Computed values

According to DFT-PBEsol, a substitutional Fe impurity at the Si site in Mg2GeSiN4 [Pmn2_1] (1 out of 4) has a total spin magnetic moment of the cell of 4 μB and a highest spin magnetic moment among all atomic sites of 2.739 μB. At the DFT-r2SCAN level, a neutral In vacancy (site 1 of 2) in In3Al2N5 [R-3m] (40-site supercell) shows a total spin magnetic moment of the cell of 3 μB and a highest spin magnetic moment among all atomic sites of 0.430 μB. According to DFT-r2SCAN, a neutral Cl vacancy in cesium tetrachloroplatinate [P4/mmm] (28-site supercell) has a total spin magnetic moment of the cell of 1 μB and a highest spin magnetic moment among all atomic sites of 0.535 μB. At the DFT-r2SCAN level, the neutral H interstitial in AcHgO6I [P312] (27-site supercell) shows a total spin magnetic moment of the cell of 1 μB and a highest spin magnetic moment among all atomic sites of 0.272 μB. According to DFT-r2SCAN, a substitutional Se impurity at the I site in Sr2ZnO2I2 [C2/m] (1 out of 12) has a total spin magnetic moment of the cell of 1 μB and a highest spin magnetic moment among all atomic sites of 0.504 μB. According to r2SCAN+D3(BJ), a neutral Mg-on-Ti antisite in SrMg2Ti2O7 [Imm2] (24-atom cell) (remark: doubtful: the moment doesn't fit the electron count, so bands are partly filled on this k-mesh) has a total spin magnetic moment of the cell of 1.875 μB and a highest spin magnetic moment among all atomic sites of 0.636 μB. At the DFT-PBEsol level, a neutral Sb self-interstitial in Al6As5Sb [R3] (48-site supercell) (remark: doubtful: the moment doesn't fit the electron count, so bands are partly filled on this k-mesh) shows a total spin magnetic moment of the cell of 0.746 μB and a highest spin magnetic moment among all atomic sites of 0.118 μB. At the r2SCAN+D3(BJ) level, Ag substituting for Sr in SrV2O6 [C2/m] (1 in 6) shows a total spin magnetic moment of the cell of 1 μB and a highest spin magnetic moment among all atomic sites of 0.428 μB. At the DFT-PBEsol level, a neutral As vacancy in wurtzite aluminum arsenide (48-site supercell) (remark: doubtful: the moment doesn't fit the electron count, so bands are partly filled on this k-mesh) shows a total spin magnetic moment of the cell of 0.750 μB and a highest spin magnetic moment among all atomic sites of 0.097 μB. According to SCAN+rVV10, a neutral Ba vacancy in BaSr2S3 [P-3m1] (24-site supercell) (remark: doubtful: the moment doesn't fit the electron count, so bands are partly filled on this k-mesh) has a total spin magnetic moment of the cell of 1.669 μB and a highest spin magnetic moment among all atomic sites of 0.131 μB. At the DFT-r2SCAN level, a substitutional Pt impurity at the Cu site in CsCu3O2 [P-3m1] (dopant: Pt, 11.1%) (remark: doubtful: the moment doesn't fit the electron count, so bands are partly filled on this k-mesh) shows a total spin magnetic moment of the cell of 0.810 μB and a highest spin magnetic moment among all atomic sites of 0.221 μB. At the DFT-r2SCAN level, a substitutional Y impurity at the Zr site in MgZrNb2O8 [P2] (1 out of 4) shows a total spin magnetic moment of the cell of 1 μB and a highest spin magnetic moment among all atomic sites of 0.203 μB.